CdHg7S6Se2 (P3m1); MACE-MPA-0 (machine-learned potential); bulk modulus 46 GPa
Zn$_3$STe$_2$ (P3m1); HSE06; volume 25.9 Å³ per atom